Within r2SCAN, AlTaN2 (space group P63mc) is found to have a volume of 10.6 Å³/atom.

BaHf(BO3)2 (space group R-3) was studied in G0W0 from r2SCAN (with r2SCAN's spin-orbit coupling added), where its theoretical least direct gap by G0W0 with spin-orbit coupling equals 7.74 eV and its theoretical excess of the least direct gap over the band gap by G0W0 with spin-orbit coupling equals 0.02 eV.

LuSnF7 (space group P21/c) was studied in r2SCAN, where its magnetic moment equals 0.00 μB/atom.

Within r2SCAN, Ni2GeSi (space group Pmmn) is found to have a bulk modulus of 164 GPa.

LiSr4AgAs2Te2 (space group Pmmn) was studied in r2SCAN+rVV10, where its density equals 4.99 g/cm³, its energy above competing phases equals 13 meV/atom and its cohesive energy equals 3.81 eV/atom.

In the lab, CsH (Fm-3m) shows a band gap of 4.4 eV (at zero pressure). Within G0W0 from r2SCAN, CsH (space group Pm-3m) (atoms: as cut) is found to have a theoretical band gap by G0W0 of 4.90 eV.

Within r2SCAN, Ni13Pd4PtIn6N4 (space group P4/mmm) is found to have a volume of 12.5 Å³/atom.

YHf2Zr10C8O8 (space group C2/m) was studied in r2SCAN, where its volume equals 13.9 Å³/atom.

Ca3CdS4 (space group Pm-3m) was studied in r2SCAN, where its bulk modulus equals 65 GPa.

Within LDA, La2Pt5B2 (space group P4/mmm) is found to have a bulk modulus of 124 GPa.

MgPt2Al2 (space group I4/mmm) was studied in PBEsol, where its formation energy equals -0.85 eV/atom.

Within PBE0, Cs3K2Sr2Ta2O8F3 (space group P21/c) is found to have a theoretical band gap of 5.99 eV.

In the lab, Pt (Fm-3m) shows a cohesive energy of 5.85 eV per atom (298 K). In the lab, Pt (cubic, Fm-3m) shows a density of 21450 kg/m³ (293 K). hcp Pt (space group P63/mmc) was studied in r2SCAN, where its density equals 21.02 g/cm³, its energy above competing phases equals 62 meV/atom, its cohesive energy equals 5.62 eV/atom and its states at Fermi level equals 1.56 per eV per atom.

Within LAK, Ba8Ca8Mg7SiP16 (space group Pm) is found to have a volume of 26.8 Å³/atom.

The (103) surface of Ti4Os5Ge (space group P21/m) was studied in r2SCAN, where its surface energy equals 2.91 J/m2.

NaFe12As6 (space group P-31m) was studied in r2SCAN, where its formation energy equals -0.10 eV/atom.

Mn2Rh3Sb (space group P-3m1) was studied in r2SCAN, where its density equals 9.98 g/cm³, its energy above competing phases equals 13 meV/atom, its cohesive energy equals 4.74 eV/atom and its states at Fermi level equals 0.21 per eV per atom.

Mn8CoNi3Al4 (space group P-43m) was studied in r2SCAN, where its shear modulus equals 55 GPa and its Young's modulus equals 141 GPa.

Within r2SCAN, ScTi8O6 (space group P2/c) is found to have a magnetic moment of 0.00 μB/atom.

Within r2SCAN, Zr7O2N6 (0001) (space group P63/mmc) is found to have a surface energy of 0.11 J/m2.

In4AsP3 (space group P63mc) was studied in r2SCAN+rVV10, where its shear modulus equals 32 GPa and its Young's modulus equals 83 GPa.

Within r2SCAN+rVV10, LiVO3·H2O (space group P21/m) is found to have a magnetic moment of 0.00 μB/atom.

Be18ScHf17NbTe18 (space group Pmm2) was studied in r2SCAN, where its density equals 8.11 g/cm³, its energy above competing phases equals 70 meV/atom, its cohesive energy equals 4.74 eV/atom and its states at Fermi level equals 0.24 per eV per atom.

Within PBEsol, VPt8 (1 1 0) (space group I4/mmm) is found to have a surface energy of 2.07 J/m2.